Crystal & Symmetry & Functional & Result \\
\hline
tetragonal BaIr$_2$GaGe & No. 129 & r²SCAN & 5p orbital population per Ba atom (occupied states) 5.9; E$_F$-referenced center of mass of the occupied Ba 5p partial DOS -13.08 eV; 5d orbital population per Ir atom (occupied states) 8.2; E$_F$-referenced center of mass of the occupied Ir 5d partial DOS -2.65 eV; 4s orbital population per Ga atom (occupied states) 1.3; E$_F$-referenced center of mass of the occupied Ga 4s partial DOS -6.69 eV \\
orthorhombic ErNiGe$_2$ & No. 71 & r²SCAN & 5d orbital population per Er atom (occupied states) 2.3; E$_F$-referenced center of mass of the occupied Er 5d partial DOS -3.19 eV; 3d orbital population per Ni atom (occupied states) 8.9; E$_F$-referenced center of mass of the occupied Ni 3d partial DOS -2.47 eV; 4s orbital population per Ge atom (occupied states) 1.4; E$_F$-referenced center of mass of the occupied Ge 4s partial DOS -9.08 eV \\